r2SCAN ΔSCF on r2SCAN+rVV10 geometries run on p(2×1)-O/Mo(110) (0.5 ML, threefold hollow), C atom (in CH3S; bonded to 3 H and S) of reacted MeSH (split into CH3S (on Mo) and H (on Mo)), at a coverage of 0.89/nm² (remark: not checked against measurements; other products may be lower) finished: core-level C 1s binding-energy shift (relative to C bonded to 3 H and S in gaseous MeSH, after adding the adsorbate-free surface's work function) = -1.96 eV, initial-state part of the C 1s shift (relative to C bonded to 3 H and S in gaseous MeSH, after adding the adsorbate-free surface's work function) = 1.06 eV, final-state (screening) part of the C 1s shift (relative to C bonded to 3 H and S in gaseous MeSH, after adding the adsorbate-free surface's work function) = -3.02 eV
DD-r2SCAN run on alpha-quartz SiO2 (No. 154), substitutional phosphorus impurity at the oxygen site, total magnetic moment 2 μB for q = +1 and 1 μB for q = 0 (remark: the spin is unsure; such values missed their lab check) finished: reorganization energy in charge state +1, from the optimized geometry of charge state 0 = 1.29 eV, Huang–Rhys factor in charge state +1, starting from the geometry of charge state 0 = 34, 1D effective phonon energy ħΩ, charge +1, +1/0 CCD = 31 meV, reorganization energy in charge state 0, from the optimized geometry of charge state +1 = 1.37 eV, Huang–Rhys factor in charge state 0, starting from the geometry of charge state +1 = 35, 1D effective phonon energy ħΩ, charge 0, +1/0 CCD = 32 meV
LAK on r2SCAN geometries run on amorphous InGaZnO4 (cooled at 3 K/ps), Ga atom (neighbours O at 1.90, 1.92, 1.97, 1.98 and 1.99 Å; nearest metal Zn at 2.80 Å; 3.74 Å from the defect) at interstitial H (charge 0; as H on metal; nearest metals Zn at 1.7 Å, Ga at 2.2 Å, Ga at 2.7 Å, In at 2.9 Å and Zn at 3.2 Å) (remark: a learned potential made the glass; this form is never the stable one in HSE06) finished: site-projected s spin magnetisation (PAW sphere) = -0.002 electrons, p spin population ρp inside the atom's PAW sphere = -0.001 electrons, net spin of d character in the atom's projector augmented-wave sphere = 0.001 electrons
r2SCAN+rVV10 run on Cl/GaAs(110) with 5.9 Cl atoms nm⁻² adsorbed on the originally clean surface, in-plane supercell area: 1.35 nm2 (remark: a rebuilt layer, which a real surface needn't reach) finished: mean net atomic charge (Bader) before modification, surface Ga that gains 1 added Cl neighbors = 0.70 e, average Bader charge on surface Ga atoms with 1 added Cl, after surface modification = 0.91 e, average initial length of the Ga–As back bonds left unbroken by the modification, for surface Ga atoms that bond to 1 added Cl = 2.438 Å, mean d(Ga–As) of intact back bonds, post-modification, surface Ga with 1 added Cl = 2.443 Å